Simulation summary

Calculations on (HF)₂(NF₃) [Cm, #8] with r2SCAN+D3 yield a density ρ of 1.72 g/cm^3 and a formation energy ΔE_cp relative to the most competing phases of 21 meV atom⁻¹.

Calculations on LiHF₂ [R3̄m, #166] with r2SCAN+rVV10 yield a formation energy per atom of -2.49 eV atom⁻¹. When it is measured, the formation enthalpy is -2.4306 eV/atom.

With r2SCAN+rVV10, we obtain for Cs₂NaLaBr₆ [I4/m, #87] a calculated energy gap of 4.60 eV.

Calculations on Rb₂HfSe₃ [C2/m, #12] with r2SCAN+rVV10 yield a density ρ of 4.45 g/cm^3, a formation energy ΔE_cp relative to the most competing phases of 80 meV atom⁻¹ and an atomization energy per atom of 4.23 eV atom⁻¹.

Calculations on BiInSe₃ [P2₁/m, #11] with HSE06+D3 yield a net spin moment of 0.00 μ_B/atom.

Calculations on bismoclite (BiOCl) with HSE06 hybrid DFT yield a calculated lowest direct bandgap of 4.08 eV. Experimentally, it has a smallest direct gap of 3.5 eV (298 K, optical absorption).

Calculations on Hf₃Zr₃IrAl₂ [P6̄2m, #189] with PBEsol, Reuss's bound at 300 K yield a PBEsol Reuss bulk modulus K_R at 300 K of 117 GPa.

With r2SCAN meta-GGA, we obtain for K₂PtH₂ [Fddd, #70] an atomic volume of 20.1 Å3/atom.

With r2SCAN meta-GGA, we obtain for CrVO4-type InPO4 [Cmcm] a formation energy per atom of -2.25 eV atom⁻¹.

With isotropic Eliashberg theory in r2SCAN, we obtain for ScRuSb [F4̄3m, #216] an isotropic Eliashberg T_c (r2SCAN) of 13.2 K.

With PBEsol, harmonic, we obtain for LiTi₂Al₅ [P4/mmm, #123] a lowest zone-centre optic phonon wavenumber calculated with PBEsol (negative when imaginary) of 184 cm^-1, a PBEsol maximum zone-center phonon frequency without the nonanalytic term of 456 cm^-1, a PBEsol-calculated frequency of the lowest-lying cell-doubling phonon (negative for an unstable mode) of 113 cm^-1, a PBEsol frequency of the most unstable phonon mode (negative, or 0 if no mode is unstable) of 0 cm^-1, a highest phonon frequency calculated with PBEsol of 456 cm^-1 and an average phonon frequency (PBEsol) of 277 cm^-1.

With HSE06 hybrid DFT, we obtain for ZnBe₄S₅ [Imm2, #44] a calculated lowest direct bandgap of 3.84 eV, a density ρ of 2.84 g/cm^3 and a formation energy ΔE_cp relative to the most competing phases of 23 meV atom⁻¹.